hexagonal SrTe (space group P6₃/mmc), pressurized to 1.5 GPa | GGA-PBEsol | static εr: 11.3
monoclinic CaGe₄O₉ (space group C2), -0.5% biaxial strain parallel to (010) | GGA-PBEsol | static εr: 13.7
o-P₂O₅ | r²SCAN | static εr: 4.7
tetragonal SrWO₄ (space group I4₁/a), at the lattice parameters of BaWO₄ | r²SCAN | static εr: 13.3; vs measured: unstrained SrWO4 (scheelite, I41/a): static permittivity 8.1 (ceramic, at microwave frequency)
monoclinic Ca₄PCl₅ (space group C2/m), +2% axial strain along [100] at fixed cross-section | GGA-PBEsol | static εr: 7.9
rhombohedral Y₆MoO₁₂ (space group R-3), under uniaxial strain of +3% in the [11-20] direction | r²SCAN | static εr: 33.9
monoclinic ordered Cd₀.₂Zn₀.₈Se₀.₈Te₀.₂ (space group Cm), at the lattice parameters of MgZn₄Se₄Te | r²SCAN | static εr: 9.8
triclinic ordered CsBeBr₁.₅Cl₁.₅ (space group P1) | GGA-PBEsol | static εr: 5.7
hexagonal CuAlS₂ (space group P6₃/mmc), under uniaxial strain of +1.2% in the [11-20] direction | r²SCAN | static εr: 9.3; vs measured: unstrained CuAlS2 (I-42d): static permittivity 7
tetragonal ordered Rb₀.₅K₁.₅O (space group P-4m2) | GGA-PBEsol | static εr: 9.3
cubic KSrIrH₆ (space group F-43m) | r²SCAN | static εr: 7.5
monoclinic Na₂Pb₂S₃ (space group C2/m) | GGA-PBEsol | static εr: 39.7
LaAlTa2O8 (space group Imm2) | GGA-PBEsol | static εr: 36.4
rhombohedral CsNaLiLaI₆ (space group R3) | r²SCAN | static εr: 8.7
rhombohedral NaRhSe₂ (space group R-3m) | GGA-PBEsol (remark: doubtful) | static εr: 18.8
rhombohedral ordered Cs₀.₅K₀.₅Br₀.₅I₀.₅ (space group R3m), +2% axial strain along [0001] at fixed cross-section | GGA-PBEsol | static εr: 5.9